Q: What does MS0 give for the point defect Si_C (next to 3 Ta and 3 V) in C₂CrTaV (R3m) (site fraction 1/14)?
A: The density of states N(E) averaged over approximately EF ± 0.4 eV is 0.596 states/eV per atom.

Task: estimate the r²SCAN result for V substituting for W in WRuB4 (P-6m2) (1 in 4).
Answer: density of states N(E) averaged over approximately EF ± 0.4 eV 0.323 states/eV per atom

Q: What does r²SCAN give for the point defect Au_Ni in CoCuNiTi (Pmmm) (site fraction 1/8)?
A: The density of states N(E) averaged over approximately EF ± 0.4 eV is 0.568 states/eV per atom.

Q: What does LDA give for PbPd₂Sc₂ (P4/mbm)?
A: The density of states N(E) averaged over approximately EF ± 0.4 eV is 0.531 states/eV per atom.

Q: What does r2SCAN+D3(BJ) give for the point defect V_Se[0] (site 4 of 4) in Mo₃NbSe₈ (P-6m2) (simulation box of 36 atoms)?
A: The density of states N(E) averaged over approximately EF ± 0.4 eV is 0.265 states/eV per atom.

Q: What does GGA-PBEsol give for Zn substituting for Al in Ru3CuAl4 (P4/mmm) (12.5% Zn)?
A: The density of states N(E) averaged over approximately EF ± 0.4 eV is 0.483 states/eV per atom.

Task: estimate the r²SCAN result for the point defect V_P[0] (site 2 of 2) in Ga₅N₂P₂Sb (Cm) (simulation box of 30 atoms).
Answer: density of states N(E) averaged over approximately EF ± 0.4 eV 0.150 states/eV per atom

Q: What does HSE give for ordered In₄.₅Ga₀.₅Sn (P4/mmm)?
A: The density of states N(E) averaged over approximately EF ± 0.4 eV is 0.441 states/eV per atom.

Task: estimate the HISS result for Nb substituting for Zr in ZrCrNi4 (F-43m) (1 in 4) (remark: not the ground state).
Answer: density of states N(E) averaged over approximately EF ± 0.4 eV 0.390 states/eV per atom, DOS spin polarization near EF -9.21 %, total magnetic moment per cell 25.01 μB and maximum site-projected spin moment 3.926 μB

Task: estimate the GGA-PBEsol result for the point defect Nb_Ir[0] in IrNb₈ (Fmmm) (simulation box of 36 atoms).
Answer: density of states N(E) averaged over approximately EF ± 0.4 eV 0.972 states/eV per atom

Q: What does HSE give for the point defect Al_Hf[0] in Al₂Hf₂Ni₃Pd (P-4m2) (simulation box of 32 atoms)?
A: The density of states N(E) averaged over approximately EF ± 0.4 eV is 0.427 states/eV per atom.

Task: estimate the r²SCAN result for the point defect Ge_Al in Al₂FeRu (Fm-3m) (site fraction 1/16) (remark: doubtful: the cells may differ in a second way, such as a distortion that only some of them made, so their differences needn't come from the stated change).
Answer: density of states N(E) averaged over approximately EF ± 0.4 eV 0.438 states/eV per atom, DOS spin polarization near EF -16.95 %, total magnetic moment per cell 7.464 μB and maximum site-projected spin moment 2.391 μB

Task: estimate the r2SCAN+SOC result for AuRuTi₂ (P4/mmm).
Answer: density of states N(E) averaged over approximately EF ± 0.4 eV 0.896 states/eV per atom

Task: estimate the GGA-PBEsol result for the point defect Nb_V[0] in Nb₃Ta₄V (P4/mmm) (simulation box of 32 atoms).
Answer: density of states N(E) averaged over approximately EF ± 0.4 eV 1.380 states/eV per atom

Q: What does HSE give for the (11-20) surface of Sc2TeSe (P63/mmc) (5.8 Å film)?
A: The density of states N(E) averaged over approximately EF ± 0.4 eV is 0.432 states/eV per atom.

Task: estimate the r2SCAN+D3(BJ) result for the point defect Bi_As in AsCa₂Rh₂ (P-1) (site fraction 1/6).
Answer: density of states N(E) averaged over approximately EF ± 0.4 eV 0.346 states/eV per atom

Task: estimate the r²SCAN result for the point defect Bi_S (site 7 of 7) in S₇SeSnW₃ (P3m1) (site fraction 1/21).
Answer: density of states N(E) averaged over approximately EF ± 0.4 eV 0.187 states/eV per atom

Task: estimate the r²SCAN result for In substituting for Ge in W3Mo2Ge2Si8 (C2/m) (1 in 6).
Answer: density of states N(E) averaged over approximately EF ± 0.4 eV 0.168 states/eV per atom

Task: estimate the HSE result for the point defect V_Pd[0] (site 2 of 5) in AuNbPd₁₄ (P4/mmm) (simulation box of 32 atoms).
Answer: density of states N(E) averaged over approximately EF ± 0.4 eV 0.712 states/eV per atom

Task: estimate the r2SCAN+rVV10 result for MoNi₃Ru₄ (Pmm2).
Answer: density of states N(E) averaged over approximately EF ± 0.4 eV 1.103 states/eV per atom

Task: estimate the GGA-PBEsol result for Eu2BiSb2 (Immm).
Answer: density of states N(E) averaged over approximately EF ± 0.4 eV 2.818 states/eV per atom, DOS spin polarization near EF 87.40 % and maximum site-projected spin moment 6.523 μB

Q: What does HSE give for the point defect As_Zn[0] in As₂AuLaZn (P3m1) (simulation box of 45 atoms)?
A: The density of states N(E) averaged over approximately EF ± 0.4 eV is 0.134 states/eV per atom.

Task: estimate the HSE result for the point defect Y_La (next to 3 S and 3 Se) in AsLa₈S₃Se₄ (R-3m) (site fraction 1/16).
Answer: density of states N(E) averaged over approximately EF ± 0.4 eV 0.380 states/eV per atom

Task: estimate the GGA-PBEsol result for Ag₃Al₄Ba₂Sn (C222).
Answer: density of states N(E) averaged over approximately EF ± 0.4 eV 0.547 states/eV per atom

Task: estimate the HSE12s result for Hf₃N₂Sn (P6₃/mmc).
Answer: density of states N(E) averaged over approximately EF ± 0.4 eV 0.236 states/eV per atom

Task: estimate the LDA result for Cu₃S₄Sb (Fmm2).
Answer: density of states N(E) averaged over approximately EF ± 0.4 eV 0.313 states/eV per atom

Task: estimate the HSE result for Ba substituting for La (12-fold site) in La3PdCu3 (C2) (1 in 15).
Answer: density of states N(E) averaged over approximately EF ± 0.4 eV 0.668 states/eV per atom

Task: estimate the GFN1-xTB (tight binding) result for CGe₇ (R3m) ((111) biaxial strain, ε∥ = -1.6%) (remark: doubtful: it relaxed to a cell whose proportions differ from the given one's by over 8%).
Answer: density of states N(E) averaged over approximately EF ± 0.4 eV 0.383 states/eV per atom

Task: estimate the GGA-PBEsol result for CuIn₅ (I4/mcm).
Answer: density of states N(E) averaged over approximately EF ± 0.4 eV 0.390 states/eV per atom

Task: estimate the BEEF-vdW result for the point defect Hᵢ[0] in BW₃ (Cmcm) (simulation box of 24 atoms).
Answer: density of states N(E) averaged over approximately EF ± 0.4 eV 0.497 states/eV per atom

Q: What does r2SCAN+rVV10 give for Ni₄ScTi₇ (Imma) (middle impurity pair)?
A: The density of states N(E) averaged over approximately EF ± 0.4 eV is 1.072 states/eV per atom and the pair interaction energy E_int (negative values indicate attraction) is 0.055 eV.

Task: estimate the r²SCAN result for the point defect V_Al[0] (next to 4 Al, 6 Cu and 2 Zr) in Al₅Cu₇Zr (Cm) (simulation box of 26 atoms).
Answer: density of states N(E) averaged over approximately EF ± 0.4 eV 0.383 states/eV per atom